Calculated properties

Within optB88-vdW//r2SCAN+rVV10, the reaction HfCp(NMe2)3 → Hf(C5H5)(NMe2)2* + NMe2* (HfCp(NMe2)3 = (cyclopentadienyl)tris(dimethylamido)hafnium) on pristine W(110) (1.13 nm² surface unit cell) (remark: not checked against measurements) is found to have an E(adsorbed products) − E(separated reactants), with the surface annealed of -3.53 eV.
H-H bond scission in adsorbed H2 to give 2 H* on Ru(0001) precovered by 5.9 I nm⁻² (1.02 nm² surface supercell) was studied in optB88-vdW//rev-vdW-DF2 (remark: not checked against measurements), where its reaction energy at infinite separation of the adsorbed species equals -0.19 eV.
The etch step *NiCl + *Cl → NiCl2(g) (the Ni is an adatom, and takes Cl from the terrace) on NiAl(110) with 1.1 Cl per nm² on the terrace (surface unit cell of 0.92 nm²) was studied in RPBE//r2SCAN+rVV10 (remark: not checked against measurements; the open-shell product is less sure), where its ΔE_rxn including desorption of the products equals 1.63 eV and its energy to desorb the gaseous product from its lowest-energy adsorbed form found equals 1.96 eV.
Within r2SCAN+rVV10, the etch step (*Si)2SiCl2 → the surface without it + SiCl2(g) (SiCl2 leaving; once the site has reacted with 1 HCl) on Si(111) terminated with one Cl per outermost Si atom (surface unit cell of 1.15 nm²) (remark: this method missed its lab check on desorption; includes the strain of a crowded layer) is found to have a ΔE_rxn including desorption of the products of 2.18 eV and a desorption energy of the volatile product of 0.39 eV.
Within RPBE//rev-vdW-DF2, the decomposition of surface-bound MoCl2 to surface-bound MoCl and Cl on Mo(110) with 6.2 coadsorbed I atoms per nm² (1.12 nm² surface supercell) (remark: this method puts whole depositions too far uphill) is found to have a reaction energy at infinite separation of the adsorbed species of -0.37 eV.
CH3NC(CH3)(O)NCH3* decomposition to Me-amd* and O* over Cu(111) (Me-amd: N,N'-dimethylacetamidinate) was studied in rev-vdW-DF2 (remark: not checked against measurements), where its reaction energy at infinite separation of the adsorbed species equals -1.17 eV.
Within r2SCAN+rVV10//rev-vdW-DF2, SiBrI(a) → SiI(a) + Br(a) on the Si-terminated (110) face of Mo3Si (remark: not checked against measurements) is found to have a reaction energy at infinite separation of the adsorbed species of -0.05 eV.
Within RPBE//rev-vdW-DF2, the reaction CH3* → CH2* + H* on Al/Rh-terminated RhAl(110) (remark: not checked against measurements) is found to have a reaction energy at infinite separation of the adsorbed species of 0.34 eV.
Within HSE06-D3(BJ)//r2SCAN+rVV10, the reaction O-H* + SiH2(NEt2)2 → O-SiH2(NEt2)* + HNEt2 (SiH2(NEt2)2 = bis(diethylamino)silane) at a full inhibitor layer of (dimethylamino)trimethylsilane (bound by SiMe3(NMe2) + H* → SiC3H9* + C2H7N; 0.7 per nm²) on methylated amorphous SiO2 with 2.8 Si-CH3/nm² and 1.4 OH/nm² (model of SiOCH) (1.45 nm² surface unit cell) (remark: not checked against measurements; one patch of a glass that a learned potential made; the by-product is still bonded; the slab may have a lower form) is found to have a ΔE_rxn from separated reactants to the byproduct-bound intermediate of -0.78 eV.
The reaction [C7H5O2]* + MoO2Cl2 → Cl* + [C7H5O2]MoO2Cl at a full inhibitor layer of benzoic acid (bound by PhCOOH + NH2* → C7H5O2* + NH3; 4.3 per nm²) on a-Si3N4 with 4.3 NH2/nm² and 4.3 NH/nm² (1.16 nm² surface unit cell) was studied in rev-vdW-DF2//r2SCAN+rVV10 (remark: not checked against measurements; its edge-sharing tetrahedra may be unusually reactive; one patch of a glass that a learned potential made; the slab has a lower form), where its energy change of reaction from isolated reactants to adsorbed products equals 0.40 eV and its reaction energy from the separated reactants to the separated products equals 0.48 eV.
Within r2SCAN+rVV10, the reaction O-H* + O-Hf(C5H5)(NMe2)2* → (O)2Hf(C5H5)(NMe2)* + HNMe2 (later ligand exchange; following O-H* + HfCp(NMe2)3 → O-Hf(C5H5)(NMe2)2* + HNMe2; the grafted Hf is bonded to two O of the surface) on m-HfO2(-111) surface with mixed hydroxylation, 2.3 bridging and 2.3 terminal OH per nm² (surface cell area 1.31 nm²) (remark: not checked against measurements) is found to have an overall reaction energy, products separated of 0.96 eV, a reaction energy with products still adsorbed of 0.35 eV and a desorption energy of the gas-phase product of 0.61 eV.
the reaction Ru(Me-amd)* → Ru* + Me-amd* on Al-terminated RuAl(100) (Me-amd: N,N'-dimethylacetamidinate) was studied in r2SCAN+rVV10//rev-vdW-DF2 (remark: this method puts whole depositions too far uphill), where its reaction energy at infinite separation of the adsorbed species equals -0.65 eV.
Within r2SCAN+rVV10, the etch step (*Ge)GeCl3 → *GeCl + GeCl2(g) (GeCl2 leaving; once the site has reacted with 2 HCl) on mono-Cl-terminated Ge(100)-(2×1) (one Cl bonded to each dimer atom) (surface unit cell of 1.28 nm²) (remark: not checked against measurements; includes the strain of a crowded layer) is found to have a ΔE_rxn (to adsorbed products) of 0.22 eV.
Within r2SCAN+rVV10//rev-vdW-DF2, SiI2(ads) → SiI(ads) + I(ads) on Si-terminated tetragonal WSi2(112) (remark: not checked against measurements; a pose with a barely broken bond is lower) is found to have a reaction energy at infinite separation of the adsorbed species of -0.39 eV.
the reaction CH3C(CH2)NH2* → CH3C(CH)NH2* + H* on Si-terminated CoSi2(111) was studied in r2SCAN+rVV10//rev-vdW-DF2 (remark: not checked against measurements), where its reaction energy at infinite separation of the adsorbed species equals -0.23 eV.
Within rev-vdW-DF2, CH3CO* dissociation to CH3C* + O* at the (111) surface of rhodium (remark: not checked against measurements) is found to have a reaction energy at infinite separation of the adsorbed species of -0.38 eV.